Computed values

Al–N bond rupture by aqueous H3PO4 attack on the [Al(OH)3–NH2]⁻ cluster used to model AlN in alkali, 3 additional explicit waters, etchant concentration 1 mol/L, via initial coordination of the entering group to the metal
functional: ωB97M-V/C-PCM//B3LYP-D4
remark: this method missed its lab check; the metal has fewer neighbors than in many solids, so may react far more easily than its film; the metal may hold too few waters; ωB97M-V's barriers on metals are below measured ones
Gibbs energy barrier at 25 °C (largest rise from the reactants or any minimum reached first): 13.9 kJ/mol
log10 of the Eyring rate per bond in s⁻¹ (25 °C, 1 mol/L of etchant): 10.4

monoclinic HfO2 [P21/c], Ba on Hf's site next to interstitial Cu, charge 0, spin 1/2, about C1 symmetry, nucleus: Ba with 7 O at 2.35 to 2.62 Å, part of the defect, 3.13 Å from the atom with the most spin
functional: r2SCAN on HSE06 geometries
remark: the isotropic part lacks core polarization
isotropic ¹³⁷Ba hyperfine coupling a: -4.00 MHz
axial ¹³⁷Ba hyperfine coupling b (A∥ = a + 2b): 0.44 MHz

rutile TiO2 with 2 Sc for Ti and 1 O vacancy in 8 formula units, lowest arrangement found, (110) film clamped to the lattice of RuO2, space group Imm2, the ideal rutile cell's axes a ≤ b
functional: PBEsol
remark: not checked against measurements; for one orientation of the dopants; the film keeps a shear from its dopants' order; undoped rutile TiO2 comes out much too soft; includes local shifts around the defects
ionic polarization from formal charges: 12.9 μC/cm²

gaseous HfCp(NH2)3, name: triamido(cyclopentadienyl)hafnium
functional: binary-encounter-Bethe (BEB) theory on G0W0 levels//ωB97X-D3(BJ)
remark: not checked against measurements
total electron-impact ionization cross section at 10 eV: 0.763 Å²
total electron-impact ionization cross section at 12 eV: 2.37 Å²
total electron-impact ionization cross section at 15 eV: 5.47 Å²
total electron-impact ionization cross section at 20 eV: 11.1 Å²
total electron-impact ionization cross section at 30 eV: 18.8 Å²
total electron-impact ionization cross section at 50 eV: 24.9 Å²

a bilayer of BiTeI (Te-Bi-I from the bottom) on BiTeI (I-Bi-Te from the bottom) in AcB CaB stacking, sites lettered from the bottom, anions in capitals
functional: rev-vdW-DF2
remark: not checked against measurements
calculated band gap: 1.10 eV

GaN, substitutional magnesium on the gallium site adjacent to substitutional manganese on the gallium site (Mg_{Ga}–Mn_{Ga}), charge +1, spin 1, about Cs symmetry, nucleus: Ga with 4 N at 1.89 to 2.06 Å, 3.24 Å from the atom with the most spin, mean of 2 alike
functional: r2SCAN on HSE06 geometries
remark: the isotropic part lacks core polarization; in a test radical the isotropic part was over 25% off the all-electron value
isotropic ⁶⁹Ga hyperfine coupling a: 25.9 MHz
axial ⁶⁹Ga hyperfine coupling b (A∥ = a + 2b): 1.93 MHz

3C-SiC [F-43m], B on C's site next to interstitial H, 3C polytype, charge 0, C2v symmetry, local vibrational mode: the 3rd highest of 3, in a phonon gap
functional: r2SCAN
remark: its lab check passed, but had no case like this
harmonic wavenumber: 722 cm-1
harmonic wavenumber (D in place of the defect's H): 702 cm-1

Ru/Si-terminated CsCl-type RuSi(110) precovered with 14.4 Si per nm², with C2 adsorbed, in-plane cell area 0.97 nm²
functional: RPBE//rev-vdW-DF2
remark: the same calculation in rev-vdW-DF2 missed its lab check on clean surfaces
formation energy (against CH4(g) and H2(g)): 4.74 eV
change in adsorption energy from the clean surface (positive if weaker): -0.19 eV